compound & system & functional & remark & initial-state O 1s core-level shift (CLS) from the mean O binding energy in the defect-free film [eV] & change in the atom's initial-state O 1s binding energy on introducing the defect [eV] \\
\hline
a-InGaZnO$_{4}$ & O atom (bonded to 2 Ga and 2 Zn; 2.82 Å from the defect) at interstitial H (charge +1; as a hydroxyl; nearest metals Ga at 2.5 Å, Zn at 2.5 Å, Zn at 2.7 Å, Ga at 2.7 Å and Ga at 2.8 Å) & DFT-r2SCAN & not checked against measurements; a learned potential made the glass; includes a lasting rearrangement of the glass; without the cell's charged background, about 0.2 eV higher per unit of positive charge; with the core hole its sign may differ & 1.05 & 0.46 \\